In₆SbAs₄P in No. 8 / BLYP+D3(BJ) / mixing energy relative to In₃As₂P and In₃SbAs₂ in the Cmc21 structure 6.220 meV atom⁻¹